Simulation summary

* NaLiSO4 in I-4: HSE06 hybrid DFT computed band gap E<sub>g</sub> 7.5 eV